Calculated properties

| Formula | Symmetry | System | Method | Result |
|---|---|---|---|---|
| AlBNAs | R3m, #160 | - | PBEsol on HSE06 bands+SOC | electron mobility (directional average, 300 K) 386.9 cm²/(V s); 300 K electron mobility parallel to the basal plane 364.4 cm²/(V s); c-axis electron mobility μn (300 K) 431.8 cm²/(V s); average electron mobility in the strained plane at 300 K 364.4 cm²/(V s); mobility of electrons along the normal to the strained plane at T = 300 K 431.8 cm²/(V s) |
| antifluorite Be₂C | - | under biaxial strain of -0.8% in the (001) plane | PBEsol on HSE06 bands+SOC | electron mobility (directional average, 300 K) 2390 cm²/(V s); average electron mobility in the strained plane at 300 K 2063 cm²/(V s); mobility of electrons along the normal to the strained plane at T = 300 K 3045 cm²/(V s); hole mobility at 300 K averaged over x, y and z 1021 cm²/(V s); average hole mobility in the strained plane at 300 K 942.6 cm²/(V s) |